First-principles data

ScNa₃Br₆ [No. 163] was studied in derived from HSE06, and from the study of self-trapping (r2SCAN+rVV10, with the carrier's self-interaction removed), where its calculated energy gap minus the level depth of the self-trapped hole polaron equals 2.43 eV.

Within derived from HSE06, and from the study of self-trapping (r2SCAN+rVV10, with the carrier's self-interaction removed), NH4CdCl3-type SnRbI₃ is found to have a calculated energy gap minus the level depth of the self-trapped hole polaron of 1.89 eV.